4H-SiC, H_i–N_i center, 4H polytype, charge +1, spin 1/2, about Cs symmetry, nucleus: C with 4 Si at 1.84 to 1.91 Å, 2.7 Å from the atom with the most spin, mean of 2 alike / r²SCAN on HSE06 geometries (remark: in a test radical the isotropic part was over 25% off the all-electron value) / A_iso(¹³C) 16.6 MHz / dipolar ¹³C hyperfine coupling constant T (A∥ = a_iso + 2T) 3.44 MHz
sapphire (Al2O3), C_Al–Va_Al center, charge +2, spin 2, about C1 symmetry, nucleus: C with 3 O at 1.28 to 1.29 Å, part of the defect, 6.49 Å from the atom with the most spin / DFT-HSE06 (remark: the ground state is unsure) / A_iso(¹³C) 0.01 MHz / dipolar ¹³C hyperfine coupling constant T (A∥ = a_iso + 2T) 0.23 MHz / net spin within the atom's Voronoi cell 0.000 electrons
beta-Si3N4 (space group P6_3/m), C_N–Va_N center, charge -1, spin 1/2, on the N site with 3 Si at a mean 1.73 Å and the N site with 3 Si at a mean 1.74 Å, about Cs symmetry, nucleus: C with 3 Si at 1.78 Å, part of the defect, 2.87 Å from the atom with the most spin / PBEsol on HSE06 geometries / A_iso(¹³C) -1.67 MHz / dipolar ¹³C hyperfine coupling constant T (A∥ = a_iso + 2T) 0.73 MHz / net spin within the atom's Voronoi cell 0.008 electrons
diamond (C), N_C–Va_C center, charge -2, spin 1/2, about Cs symmetry, nucleus: C with 4 C at 1.53 to 1.55 Å, 2.45 Å from the atom with the most spin, mean of 2 alike, the higher in isotropic coupling's size of 2 such / DFT-HSE06 / A_iso(¹³C) 21.2 MHz / dipolar ¹³C hyperfine coupling constant T (A∥ = a_iso + 2T) 2.53 MHz / net spin within the atom's Voronoi cell 0.020 electrons / s-orbital spin population in the atom's PAW sphere 0.003 electrons / site-projected net spin of p character (PAW sphere) 0.013 electrons
alpha-quartz SiO2 (space group P3221), C on O's site next to C on Si's site, charge +1, spin 1/2, about C1 symmetry, nucleus: C with 1 O at 1.33 Å, 1 C at 1.45 Å and 1 Si at 1.93 Å, part of the defect and with the most spin / DFT-HSE06 / A_iso(¹³C) 82.4 MHz / dipolar ¹³C hyperfine coupling constant T (A∥ = a_iso + 2T) 59.1 MHz / net spin within the atom's Voronoi cell 0.583 electrons / s-orbital spin population in the atom's PAW sphere 0.022 electrons / site-projected net spin of p character (PAW sphere) 0.307 electrons
β-Ga2O3 (space group C2/m), C on O's site next to F on O's site, charge 0, spin 1/2, on the O site with 3 Ga at a mean 1.91 Å and the O site with 3 Ga at a mean 1.87 Å, about C1 symmetry, nucleus: C with 3 Ga at 1.87 to 1.89 Å, part of the defect and with the most spin / DD-PBE0 on HSE06 geometries (remark: this charge is never the stable one) / A_iso(¹³C) 80.3 MHz / dipolar ¹³C hyperfine coupling constant T (A∥ = a_iso + 2T) 70.5 MHz / net spin within the atom's Voronoi cell 0.816 electrons
ordered Hf0.5Zr0.5O2 (space group Pc), C_O–H_i center, polar orthorhombic phase, Hf and Zr in alternate (001) planes, charge 0, spin 1/2, on the O site with 2 Hf and 1 Zr at a mean 2.11 Å, about C1 symmetry, nucleus: C with 1 H at 1.10 Å, 2 Hf at 2.15 to 2.29 Å and 1 Zr at 2.30 Å, part of the defect and with the most spin / r²SCAN on HSE06 geometries (remark: this charge is never the stable one; in a test radical the isotropic part was over 25% off the all-electron value) / A_iso(¹³C) 93.3 MHz / dipolar ¹³C hyperfine coupling constant T (A∥ = a_iso + 2T) 63.6 MHz
wurtzite AlN, C_Al center, charge +2, spin 1/2, about Cs symmetry, nucleus: C with 3 N at 1.41 Å, part of the defect, 2.76 Å from the atom with the most spin / DFT-HSE06 / A_iso(¹³C) 2.28 MHz / dipolar ¹³C hyperfine coupling constant T (A∥ = a_iso + 2T) 0.51 MHz / net spin within the atom's Voronoi cell 0.004 electrons / site-projected net spin of p character (PAW sphere) -0.003 electrons
diamond cubic Si, In_Si–C_i center, charge 0, spin 1/2, about Cs symmetry, nucleus: C with 3 Si at 1.80 to 1.83 Å, part of the defect and with the most spin / PBEsol on HSE06 geometries (remark: sensitive to the k-mesh; rough, as it's sensitive to the k-mesh) / A_iso(¹³C) 16.1 MHz / dipolar ¹³C hyperfine coupling constant T (A∥ = a_iso + 2T) 18.1 MHz
monoclinic HfO2, C_i center, charge -1, spin 1/2, about C1 symmetry, nucleus: C with 1 O at 1.43 Å and 3 Hf at 2.17 to 2.51 Å, part of the defect and with the most spin / DFT-HSE06 (remark: this charge is never the stable one) / A_iso(¹³C) 42.1 MHz / dipolar ¹³C hyperfine coupling constant T (A∥ = a_iso + 2T) 56.4 MHz / net spin within the atom's Voronoi cell 0.596 electrons / s-orbital spin population in the atom's PAW sphere 0.016 electrons / site-projected net spin of p character (PAW sphere) 0.300 electrons
Si2N2O (space group Cmc2_1), C_N–C_N center, charge +1, spin 1/2, about C1 symmetry, nucleus: C with 3 Si at 1.84 to 1.86 Å, part of the defect, 2.68 Å from the atom with the most spin / DD-PBE0 on HSE06 geometries (remark: this charge is never the stable one) / A_iso(¹³C) 9.12 MHz / dipolar ¹³C hyperfine coupling constant T (A∥ = a_iso + 2T) 14.4 MHz / net spin within the atom's Voronoi cell 0.161 electrons